DFT results

AlCu₂Pd (F4̄3m, cubic); BEEF-vdW; formation enthalpy -0.4 eV atom⁻¹
CdAu2F8 (C2/m); r2SCAN+rVV10+SOC; formation enthalpy -1.6 eV atom⁻¹
La₃Cs₃TeS₅ (Cm, monoclinic); r2SCAN+D3(BJ)-ATM (remark: doubtful: it includes the strain energy of another functional's geometry); formation enthalpy -2.1 eV atom⁻¹
Ga3B4Sb7 (R3m); PET-OMat-S (machine-learned potential); formation enthalpy 0.3 eV atom⁻¹
BaTa2S6 (P-31m); SevenNet-l3i5 (machine-learned potential); formation enthalpy -1.2 eV atom⁻¹
CaV2O6 (C2/m); PBEsol; formation enthalpy -2.7 eV atom⁻¹ [experiment: formation enthalpy -2329.3 kJ/mol (single crystal, 298 K)]
CdSr₄ (Pm3̄m, cubic); PET-OMat-S (machine-learned potential); formation enthalpy 0.0 eV atom⁻¹
MgYCu2 (P4/mmm); LDA; formation enthalpy -0.1 eV atom⁻¹